{"formula": "reaction BOI⁺(g) → BO(g) + I⁺(g)", "xc": "ωB97M-V//ωB97X-D3(BJ)", "remark": "not checked against measurements", "dissociation energy at 0 K [eV]": 3.03}
{"formula": "IrCl⁺ + Br dissociation pathway of isolated IrClBr⁺", "xc": "ωB97M-V//ωB97X-D3(BJ)", "remark": "not checked against measurements; includes a large, rough spin-orbit shift; a ground state's spin is unsure", "dissociation energy at 0 K [eV]": 2.43}
{"formula": "Al(CF₃)Cl⁻(g) → Al(CF₃)⁻(g) + Cl(g)", "xc": "ωB97M-V//ωB97X-D3(BJ)", "remark": "not checked against measurements", "dissociation energy at 0 K [eV]": 5.26}
{"formula": "the gas-phase dissociation CaMe⁺ → Ca + CH3⁺", "xc": "ωB97M-V//ωB97X-D3(BJ)", "remark": "not checked against measurements", "dissociation energy at 0 K [eV]": 5.75}
{"formula": "gas-phase dissociation SiH2(iPr)⁺ → SiH(iPr)⁺ + H", "xc": "ωB97M-V//ωB97X-D3(BJ)", "remark": "not checked against measurements", "dissociation energy at 0 K [eV]": 3.83}
{"formula": "reaction GeF₂I₂⁺(g) → GeFI₂(g) + F⁺(g)", "xc": "ωB97M-V//ωB97X-D3(BJ)", "remark": "not checked against measurements", "dissociation energy at 0 K [eV]": 12.27}
{"formula": "gas-phase dissociation NiPr2⁺ (rearranged) → CH3CHNCH(CH3)2 + CH3⁺", "case": "parent molecule: diisopropylaminyl radical", "xc": "ωB97M-V//ωB97X-D3(BJ)", "remark": "not checked against measurements", "dissociation energy at 0 K [eV]": 5.43}
{"formula": "gas-phase dissociation GeHEt2⁺ → GeHEt⁺ + C2H5", "xc": "ωB97M-V//ωB97X-D3(BJ)", "remark": "not checked against measurements", "dissociation energy at 0 K [eV]": 3.55}
{"formula": "the gas-phase dissociation CHF2CF2CH2F⁻ (in loosely held pieces) → CHF2CF2 + CH2F⁻", "case": "parent molecule: 1,1,2,2,3-pentafluoropropane", "xc": "ωB97M-V//ωB97X-D3(BJ)", "remark": "not checked against measurements; the ion is at best metastable", "dissociation energy at 0 K [eV]": 3.82}
{"formula": "gas-phase dissociation AlF3(thf)⁻ (rearranged) → AlF3⁻ + THF", "case": "thf: tetrahydrofuran", "xc": "ωB97M-V//ωB97X-D3(BJ)", "remark": "not checked against measurements", "dissociation energy at 0 K [eV]": 1.97}
{"formula": "the gas-phase dissociation Hf(NMe2)(OH)3⁺ → Hf(OH)3 + NMe2⁺", "xc": "ωB97M-V//ωB97X-D3(BJ)", "remark": "not checked against measurements; a ground state's spin is unsure; the ion is taken intact, though it has a lower isomer", "dissociation energy at 0 K [eV]": 5.37}
{"formula": "gas-phase dissociation ZrCl3(NMe2)⁺ → ZrCl2(NMe2)⁺ + Cl", "xc": "ωB97M-V//ωB97X-D3(BJ)", "remark": "not checked against measurements; a structure keeps a stray imaginary mode", "dissociation energy at 0 K [eV]": 3.27}
{"formula": "SiFClI⁻(g) → SiClI⁻(g) + F(g)", "xc": "ωB97M-V//ωB97X-D3(BJ)", "remark": "not checked against measurements", "dissociation energy at 0 K [eV]": 6.22}
{"formula": "the gas-phase dissociation As(SH)3⁻ → As(SH)2 + SH⁻", "xc": "ωB97M-V//ωB97X-D3(BJ)", "remark": "not checked against measurements", "dissociation energy at 0 K [eV]": 1.07}
{"formula": "gas-phase dissociation ZrF4(py)⁻ → ZrF3(py)⁻ (rearranged) + F", "case": "py: pyridine", "xc": "ωB97M-V//ωB97X-D3(BJ)", "remark": "not checked against measurements", "dissociation energy at 0 K [eV]": 5.93}
{"formula": "gas-phase dissociation GaMe(hfac)⁻ → GaMe + hfac⁻", "case": "hfac: hexafluoroacetylacetonato", "xc": "ωB97M-V//ωB97X-D3(BJ)", "remark": "not checked against measurements; a ground state's spin is unsure", "dissociation energy at 0 K [eV]": 0.84}
{"formula": "gas-phase dissociation Ta(NtBu)F⁻ → TaF⁻ + NtBu", "xc": "ωB97M-V//ωB97X-D3(BJ)", "remark": "not checked against measurements", "dissociation energy at 0 K [eV]": 6.55}
{"formula": "breakup of the free Ni(CO)₃(PF₃)⁻ ion into separated Ni(CO)₃ and PF₃⁻ fragments", "xc": "ωB97M-V//ωB97X-D3(BJ)", "remark": "not checked against measurements", "dissociation energy at 0 K [eV]": 1.57}
{"formula": "RhCl⁺ + Cl dissociation pathway of isolated RhCl₂⁺", "xc": "ωB97M-V//ωB97X-D3(BJ)", "remark": "not checked against measurements; a ground state's spin is unsure", "dissociation energy at 0 K [eV]": 1.74}
{"formula": "gas-phase dissociation Ir(C5Me5)(CO)2⁺ → Ir(CO)2⁺ + C5Me5", "xc": "ωB97M-V//ωB97X-D3(BJ)", "remark": "not checked against measurements; a ground state's spin is unsure", "dissociation energy at 0 K [eV]": 5.90}
{"formula": "gas-phase dissociation ZrCl2(OtBu)⁻ → ZrCl2 + OtBu⁻", "xc": "ωB97M-V//ωB97X-D3(BJ)", "remark": "not checked against measurements", "dissociation energy at 0 K [eV]": 4.57}
{"formula": "gas-phase dissociation ZnMe(NSi2H6)⁻ → Zn(NSi2H6)⁻ + CH3", "xc": "ωB97M-V//ωB97X-D3(BJ)", "remark": "not checked against measurements", "dissociation energy at 0 K [eV]": 1.31}
{"formula": "GaF⁺ + F dissociation pathway of isolated GaF₂⁺", "xc": "ωB97M-V//ωB97X-D3(BJ)", "remark": "not checked against measurements", "dissociation energy at 0 K [eV]": 4.18}
{"formula": "gas-phase dissociation Rh(allyl)(CO)3⁻ (rearranged) → Rh(CO)3 + allyl⁻", "xc": "ωB97M-V//ωB97X-D3(BJ)", "remark": "not checked against measurements", "dissociation energy at 0 K [eV]": 2.36}